Q: What does HISS+SOC give for a (100) film of CsHSe (film thickness ~10 Å, plane indexed on the ordered lattice, Rb replacing the outermost Cs atoms)?
A: The calculated smallest direct gap is 3.810 eV.

Task: estimate the rev-vdW-DF2 result for a neutral vacant W site (VW) (next to 3 S and 3 Se) in trigonal TaW3S3Se5 (#156) (relative to the pure elements, supercell of 36 atoms).
Answer: formation energy 5.02 eV

Task: estimate the r2SCAN+D3(BJ) result for SrLa2S2F4 (I4/mmm).
Answer: calculated widest gap near the Fermi level 2.206 eV and calculated gap between filled and empty levels 2.206 eV

Task: estimate the DFT (PBEsol) result for trigonal ScAl2Si2 (#164).
Answer: formation energy -0.32 eV/atom

Task: estimate the optPBE-vdW result for a neutral vacant Au site (VAu) (site 2 of 3) in orthorhombic Pd6Au5Al (#71) (relative to the pure elements, supercell of 24 atoms) (remark: doubtful: it includes the strain energy of another functional's geometry).
Answer: formation energy 1.25 eV

Task: estimate the DFT (r2SCAN) result for S-site Te (TeS) (next to 3 Cd and 3 Pb) in trigonal Pb2CdS3 (#164) (on 1 of 27 sublattice sites).
Answer: lattice constant a 4.118 Å, lattice constant c 10.11 Å, mean distance from the doped site to its 6 nearest neighbours 3.049 Å and change in volume per atom 1.419 %

Q: What does DFT (r2SCAN) give for orthorhombic Y5AgZn2 (#69)?
A: The density of states within about 0.4 eV of the Fermi level is 1.042 states/eV per atom.

Task: estimate the hybrid DFT (HSE06) result for the rhombohedral NbV2C2(11-20) surface (#166) (9.0 Å thin film).
Answer: calculated band gap 0.00 eV

Q: What does hybrid DFT (HSE06) give for the monoclinic CuSnBiSe3(010) surface (#11) (8.1 Å thin film)?
A: The surface energy is 0.19 J/m2.

Q: What does hybrid DFT (HSE06) give for La4Zn2In (R-3m)?
A: The calculated band gap is 0.00 eV.

Q: What does EV93 give for a sheet of trigonal LaTlI (#164) (2-layer slab)?
A: The calculated band gap is 0.53 eV.

Q: What does hybrid DFT (HSE06) give for Al-site Pb (PbAl) in tetragonal CaPt2AlGe (#129) (x_Pb = 10%)?
A: The density of states within about 0.4 eV of the Fermi level is 0.437 states/eV per atom.